Computed values

Calculations on an N dangling bond (backed by two Si) with added H near the interface of SiO2 on Si3N4 (6.6 Å into the amorphous Si3N4 from interface 2) with TASK (remark: one site in one model; one charge is only metastable; the glass itself may hold the carrier; a lower structure may be missing; the same calculation in HSE06 missed its lab check) yield a thermodynamic charge-state transition energy (+1/0) measured from the valence band top of amorphous Si3N4 of -0.38 eV.